PtAgCu2 (R3m) by EAM (force field) -> bulk modulus K 142 GPa
InTe, two-dimensional (2D) nanosheet, -1% biaxial strain in its plane by PBE -> elastic strain energy 1.615 meV per atom, mean in-plane 2D stress (positive = tensile) -0.557 N/m